Calculated properties

| formula | symmetry | theory | remark | energy of formation [eV/atom] | measured |
|---|---|---|---|---|---|
| triclinic GaIn3S2Te4 | P1, no. 1 | DFT-PBEsol | - | -0.3 | - |
| rhombohedral InAgSe2 | R-3m, no. 166 | MACE-MPA-0 (machine-learned potential) | - | -0.4 | InAgSe2 (I-42d): formation enthalpy = -241.8 kJ/mol |
| hexagonal YCaB4 | P6/mmm, no. 191 | optB88-vdW | - | -0.4 | - |
| rhombohedral MnCaSiCO6 | R3, no. 146 | DFT-PBEsol | - | -2.1 | - |
| glaserite-type Mo2NaK3O8 | P-3m1, no. 164 | DFT-r2SCAN | - | -2.3 | - |
| monoclinic CdZn3Be2Se2Te4 | C2, no. 5 | DFT-PBEsol | - | -0.4 | - |
| rhombohedral Ni2BaSi | R-3m, no. 166 | DFT (LDA) | - | -0.5 | - |
| monoclinic CdAg2GeS3Se | Cm, no. 8 | DFT-PBEsol | - | -0.3 | - |
| Ga3AlAs2Sb2 | Pmm2 | DFT-PBEsol | - | -0.2 | - |
| AuTi2As3 | P-4m2 | rSCAN | - | -0.6 | - |
| tetragonal HgCuAgSiSe4 | I-4, no. 82 | DFT-r2SCAN | - | -0.3 | - |
| Hf2AuAg3 | P4mm | mBEEF | doubtful: it includes the strain energy of another functional's geometry | -0.2 | - |